La3Ge (I4/mmm) | PBEsol | bulk modulus K 48 GPa
Sc₃MgIn₂ (P4/mmm) | PBEsol | bulk modulus K 66 GPa
BiSb₃Te₄Br₄ (Cm) | rVV10 | bulk modulus K 22 GPa
MgZrIrGa (F-43m) | PET-OMat-S (machine-learned potential) | bulk modulus K 137 GPa
Lu2NBi (P4/nmm) | PBEsol | bulk modulus K 82 GPa
HfZrCu (P4/mmm) | PBEsol | bulk modulus K 125 GPa
Bi3InSe3Te3 (R3m) | PET-MAD-S 1.6+D3(BJ) (machine-learned potential) | bulk modulus K 35 GPa
Li₃ClIBr (Cc) | PBEsol | bulk modulus K 20 GPa
MgScCuZn (F-43m) | SevenNet-l3i5 (machine-learned potential) | bulk modulus K 81 GPa
V₂RhC (R-3m) | PET-OMat-S (machine-learned potential) | bulk modulus K 229 GPa
Zr₃TaCN₃ (Amm2) | PBEsol | bulk modulus K 278 GPa
Cu₂HgSiSeS₃ (Cm) | PBEsol | bulk modulus K 80 GPa